{"formula": "LiTlCl4", "sg": "C2/m", "case": "neutral Cl vacancy (next to 2 Li and 1 Tl), 36-atom cell, from the pure elements", "xc": "DFT-LDA", "remark": "doubtful: it includes the strain energy of another functional's geometry", "ΔEf [eV]": 1.73}
{"formula": "monoclinic Ti6CoCu5 (001) surface", "sg": "C2/m, No. 12", "case": "12.6 Å thick film", "xc": "MACE-MPA-0 (machine-learned potential)", "surface energy [J m⁻²]": 1.57}
{"formula": "tetragonal ordered BeSe0.5Te0.5", "sg": "P-4m2, No. 115", "xc": "DD-RSH-CAM", "theoretical max. energy gap near EF [eV]": 2.903, "theoretical energy gap between occupied and unoccupied states [eV]": 2.903}
{"formula": "tetragonal AgCd2GaSe4", "sg": "I-42m, No. 121", "xc": "r²SCAN", "average volume per atom [Å^3/atom]": 26.8}
{"formula": "Ru3Co4Rh", "sg": "Pmm2", "xc": "BEEF-vdW", "theoretical band gap [eV]": 0.00}
{"formula": "tetragonal ZrCo4P2 (001) surface", "sg": "P42/mnm, No. 136", "case": "3.5 Å thick film", "xc": "HSE", "remark": "doubtful", "theoretical band gap [eV]": 0.32}
{"formula": "trigonal ordered Hf2.5Zr0.5C2N", "sg": "P3m1, No. 156", "case": "chlorine replacing carbon (site 1 of 4), 1 of 16 replaced", "xc": "HSE", "energy of substitution [eV]": 3.53}
{"formula": "HgZn3STe3", "sg": "P3m1", "xc": "SevenNet-0 (machine-learned potential)", "elastic stiffness c44 [GPa]": 11.29, "VRH Poisson's ratio": 0.368, "polycrystalline longitudinal elastic wave velocity vl [km s⁻¹]": 3.150, "transverse wave speed cT in a polycrystalline solid [km s⁻¹]": 1.441, "Debye temperature from elastic constants [K]": 157.7}
{"formula": "tetragonal AgCu3Zn4", "sg": "P4/mmm, No. 123", "case": "gallium replacing copper (site 3 of 3), 1 of 12 replaced", "xc": "GGA-PBEsol", "energy of substitution [eV]": 0.29}
{"formula": "tetragonal Cu3AsTe4", "sg": "I-42m, No. 121", "xc": "HSE12s", "density of states within about 0.4 eV of the Fermi energy [states/eV per atom]": 0.209}
{"formula": "orthorhombic Cd2HgTe3 (100) surface", "sg": "Pmn21, No. 31", "case": "9.2 Å thick film", "xc": "HISS", "ionisation energy [eV]": 5.87}
{"formula": "monoclinic Ti10AuSb5", "sg": "C2, No. 5", "case": "neutral vacant antimony site (next to 2 Au and 8 Ti), relative to the pure elements, supercell of 32 atoms", "xc": "r²SCAN", "ΔEf [eV]": 3.10}
{"formula": "tetragonal Sr5Ga2Bi", "sg": "I4/mcm, No. 140", "xc": "HSE", "ΔEf [eV/atom]": -0.55}
{"formula": "trigonal LiBaBiI6", "sg": "P312, No. 149", "xc": "GGA-PBEsol", "isotropic shear modulus μ (Hill approximation) [GPa]": 5.81, "E_VRH [GPa]": 15.72, "elastic stiffness c11 [GPa]": 28.12, "elastic stiffness c12 [GPa]": 15.71, "elastic stiffness c13 [GPa]": 13.94, "elastic stiffness c33 [GPa]": 20.65}
{"formula": "tetragonal Li2AgAsSe4", "sg": "I-42m, No. 121", "xc": "HSE", "ΔEf [eV/atom]": -0.61}
{"formula": "orthorhombic Ba2MnSi3", "sg": "Fmmm, No. 69", "xc": "r²SCAN", "theoretical band gap [eV]": 0.00}
{"formula": "In3Ga3S2Te4", "sg": "Cm", "case": "sheet, 1 layer", "xc": "DFT-LDA", "electron band mass [m₀]": 0.31}
{"formula": "monoclinic LiFeMoO4Cl", "sg": "P21/m, No. 11", "xc": "EV93", "largest atomic spin magnetic moment [μ_B]": 3.574}
{"formula": "rhombohedral Mg8ScPt6", "sg": "R-3, No. 148", "xc": "PET-OMAD-S (machine-learned potential)", "B0 [GPa]": 92}
{"formula": "TiS2", "case": "bismuth replacing sulfur in a sheet, 1 of 24 replaced", "xc": "r²SCAN", "remark": "doubtful", "work function Φ [eV]": 5.12}
{"formula": "Hf2TiSe4Te2", "sg": "Cm", "xc": "r2SCAN+rVV10", "density of states within about 0.2 eV of the Fermi energy [states/eV per atom]": 0.202}
{"formula": "tetragonal BeZnSiGeAs4", "sg": "I-4, No. 82", "xc": "HSE", "ΔEf [eV/atom]": -0.27}
{"formula": "triclinic AgZn3GaS5", "sg": "P1, No. 1", "case": "boron replacing zinc (site 1 of 6), 1 of 12 replaced", "xc": "GAM", "net spin magnetic moment per cell [μ_B]": 0.999, "largest atomic spin magnetic moment [μ_B]": 0.284}
{"formula": "tetragonal SrRhPdP2 (100) surface", "sg": "I-4m2, No. 119", "case": "8.3 Å thick film", "xc": "HSE", "work function Φ [eV]": 3.72}